PdCaGe (010) (P2_1/c), 11.4 Å thick film by HSE → average DOS within approximately ±0.2 eV of the Fermi level 0.368 states/eV per atom
FeTlS2 (100) (C2/m), 5.0 Å thick film by r2SCAN+rVV10 → average DOS within approximately ±0.2 eV of the Fermi level 0.319 states/eV per atom, spin polarization around the Fermi energy 98.16 %, maximum site-projected spin moment 2.584 μ_B
PdY2As2 (10-10) (P6_3mc), 11.0 Å thick film by r²SCAN → average DOS within approximately ±0.2 eV of the Fermi level 0.264 states/eV per atom
GaZn2Rh (P6_3/mmc) by TM → average DOS within approximately ±0.2 eV of the Fermi level 0.463 states/eV per atom
Zr4C3P (R-3m), (11-20) surface, 8.4 Å film by GGA-PBEsol → average DOS within approximately ±0.2 eV of the Fermi level 0.298 states/eV per atom
AlRhRuSi (110) (F-43m), 4.2 Å thick film by r2SCAN+D3(BJ) (remark: doubtful) → average DOS within approximately ±0.2 eV of the Fermi level 0.627 states/eV per atom
Hf2AsP (11-20) (P6_3/mmc), 9.2 Å thick film by SCAN+rVV10 → average DOS within approximately ±0.2 eV of the Fermi level 0.428 states/eV per atom
tetrataenite (NiFe), (110) surface, 7.0 Å thick film by GGA-PBEsol → average DOS within approximately ±0.2 eV of the Fermi level 1.076 states/eV per atom, spin polarization around the Fermi energy -66.28 %, maximum site-projected spin moment 2.891 μ_B